{"compound": "L21 YAg2In", "system": "(110)-oriented surface, 4.9 Å film", "method": "MS-PBEl", "vacuum work function [eV]": 3.64}
{"compound": "Cu5Al", "system": "(10-10) film, about 8 Å thick ({11-20} on the underlying hexagonal axes), with Ru for the outermost Cu", "method": "PBEsol", "vacuum work function [eV]": 4.91}
{"compound": "CaAg3In", "space_group": "I4mm, No. 107", "system": "(100)-oriented surface, 8.2 Å film", "method": "r2SCAN", "vacuum work function [eV]": 3.73}
{"compound": "Pt5Pd3", "space_group": "P4/mmm, No. 123", "system": "(110)-oriented surface, 3.9 Å film", "method": "r2SCAN+rVV10", "vacuum work function [eV]": 5.62}
{"compound": "Hf4Rh3Zn", "space_group": "I4/mmm, No. 139", "system": "(100)-oriented surface, 9.2 Å film", "method": "PBEsol", "vacuum work function [eV]": 4.11}
{"compound": "Pt3Al2", "space_group": "P6_3/mmc, No. 194", "system": "(10-11)-oriented surface, 8.8 Å film", "method": "PBEsol", "vacuum work function [eV]": 4.88}
{"compound": "Pd8Zn2Sb", "space_group": "C2/m, No. 12", "system": "(110)-oriented surface, 3.9 Å film", "method": "r2SCAN", "vacuum work function [eV]": 4.69}
{"compound": "ordered Mg2.5Zn0.5Ga2", "space_group": "P4/mmm, No. 123", "system": "(110)-oriented surface, 9.3 Å film", "method": "r2SCAN", "remark": "doubtful: the cells may differ in a second way, such as a distortion that only some of them made, so their differences needn't come from the stated change", "vacuum work function [eV]": 3.90}
{"compound": "VPtSe4", "system": "atomically thin sheet", "method": "PBEsol", "remark": "doubtful", "vacuum work function [eV]": 4.64}
{"compound": "Mg2Sc3Ni2", "system": "(110) film, about 11 Å thick (on the ordered crystal's own axes)", "method": "LDA", "remark": "doubtful", "vacuum work function [eV]": 3.69}
{"compound": "Sc5Ru4Au", "space_group": "P4/mmm", "system": "(110) surface, 9.1 Å film", "method": "PBEsol", "vacuum work function [eV]": 4.08}
{"compound": "Ti3TaNb", "space_group": "C2/m, No. 12", "system": "(110)-oriented surface, 12.8 Å film", "method": "HISS", "vacuum work function [eV]": 3.52}
{"compound": "BaRhPt2Ga4", "space_group": "R-3m, No. 166", "system": "(10-10)-oriented surface, 3.7 Å film", "method": "HSE06", "vacuum work function [eV]": 3.69}
{"compound": "LaIrO4", "space_group": "P2_1/c, No. 14", "system": "(001)-oriented surface, 7.4 Å film", "method": "PBEsol", "vacuum work function [eV]": 4.45}
{"compound": "orthorhombic neptunium", "system": "(001)-oriented surface, 5.9 Å film", "method": "HSE06", "vacuum work function [eV]": 2.90}
{"compound": "Fe4CoSi", "space_group": "P4/mmm", "system": "(110) surface, 7.9 Å film", "method": "PBEsol", "vacuum work function [eV]": 4.91}